First-principles data

elpasolite ScLiK₂F₆, at 6 GPa
functional: PBE
remark: doubtful
effective mass of electrons: 6.39 m_e

ZnMg₅O₆ [Cmmm], at 5 GPa
functional: PBEsol
effective mass of electrons: 0.33 m_e

GaInSc₂S₆ [Cm], +1% biaxial strain in the (001) plane
functional: PBEsol
effective mass of electrons: 0.85 m_e

HfZn₂SiO₆ [R3]
functional: revPBE
effective mass of electrons: 0.36 m_e

lithium niobite [P6₃/mmc], at 1.5 GPa
functional: mBJ
effective mass of electrons: 1.86 m_e

Mo2SeS3, sheet, +2.4% uniaxial strain along a shortest lattice vector, other dimensions held
functional: LDA
effective mass of electrons: 0.45 m_e

TiSiC₂ [P3m1]
functional: PBE
effective mass of electrons: 0.94 m_e

Zn₄S₃Se [Pm]
functional: LDA
effective mass of electrons: 0.16 m_e

HgCd₄Mg₃Se₈ [Pm], +2% biaxial strain in the (010) plane
functional: TPSS
effective mass of electrons: 0.12 m_e

Mg₅S₃SeTe [Imm2]
functional: PBEsol
effective mass of electrons: 0.23 m_e

CdMgCa₂N₂I₂ [Cmm2]
functional: PBEsol+D3
effective mass of electrons: 0.27 m_e

HfO2 [Pca21]
functional: PBEsol
effective mass of electrons: 1.83 m_e

ZrHf₃O₈ [P2/m]
functional: PBEsol
effective mass of electrons: 0.88 m_e

Ti₂SnPb₃O₉ [Pmm2]
functional: LDA+U
effective mass of electrons: 0.60 m_e

Na4SnO3 [Cc], -2.4% biaxial strain in the (100) plane
functional: r2SCAN
effective mass of electrons: 1.42 m_e

AlGaO₃ [R3m], +2% biaxial strain in the (0001) plane, other dimensions held
functional: PBEsol
effective mass of electrons: 0.29 m_e

GeSi₉ [Imm2]
functional: PBEsol
remark: doubtful
effective mass of electrons: 0.25 m_e

AlGaSc₂O₆ [P6̄m2], -3.6% biaxial strain in the (0001) plane
functional: r2SCAN
effective mass of electrons: 0.61 m_e

Ge2Y2Te5 [P-3m1], -1.5% uniaxial strain along [1-100], other dimensions held
functional: LDA
effective mass of electrons: 0.61 m_e

Zr₂PbBaO₆ [P4/mmm]
functional: PBE
remark: doubtful
effective mass of electrons: 0.90 m_e

Ga₂B₂N₃As [Pmm2], at 3 GPa
functional: LDA
remark: doubtful: the gap is so narrow that the bands may be inverted
effective mass of electrons: 0.13 m_e

Zn2HfGeO6 [R3]
functional: PBEsol
effective mass of electrons: 0.30 m_e

chalcopyrite magnesium silicon arsenide
functional: GLLB-SC
effective mass of electrons: 0.36 m_e

GaInN₂ [Cm]
functional: PBE+D3(BJ)
effective mass of electrons: 0.06 m_e